| compound | system | method | remark | reaction free energy (25 °C, 1 bar of each gas) [eV] | reaction free energy (400 °C, 1 bar of each gas) [eV] | reaction free energy (900 °C, 1 bar of each gas) [eV] |
|---|---|---|---|---|---|---|
| borophosphosilicate glass with three B and two P to 14 Si (modelled as Si28B6P4O75) | reaction P=O + NH3 → P(NH2)-OH of one molecule with one P=O bond, at one 1.46 Å bond picked for a low product, with the attacked P bonded to 4 O, and the double bond's O to 1 P | r²SCAN+rVV10 | this method missed its lab check on reaction energies; the glass is a bond-switching model; other bonds change too | 0.33 | 0.96 | 1.76 |
| amorphous SiOCN network in which 11% of the atoms are hydrogen (simulation cell Si$_{40}$O$_{40}$N$_{18}$C$_{10}$H$_{14}$) | reaction Si-C + NH3 → Si-NH2 + H-C of one molecule with one Si-C bond, one typical scissile bond of 1.86 Å, first coordination shell of the attacked Si: 2 O, 1 N, 1 C, of the leaving C: 2 H, 2 Si at 109°, 110° and 112° from the bond | r²SCAN+rVV10 | this method missed its lab check on reaction energies; the glass is a bond-switching model | 0.99 | 1.59 | 2.34 |